Q: What does hybrid DFT (HSE06) give for monoclinic Mn5B2 in C2/c (+3% uniaxial strain parallel to [010]) (remark: doubtful: the result may owe much to the strain of another method's geometry)?
A: The density of states within about 0.4 eV of the Fermi level is 0.311 states/eV per atom, the spin polarisation near the Fermi level is -19.79 % and the largest spin moment on one atom is 3.183 μB.

Task: estimate the DFT (r2SCAN) result for ZrNbSe3Te in Pm.
Answer: density of states within about 0.4 eV of the Fermi level 0.492 states/eV per atom

Task: estimate the v2-sregTM result for Ba5YO6 in C2/m.
Answer: density of states within about 0.4 eV of the Fermi level 0.182 states/eV per atom

Task: estimate the DFT-PBEsol result for PtPd2Sn in P4/mmm.
Answer: density of states within about 0.4 eV of the Fermi level 0.357 states/eV per atom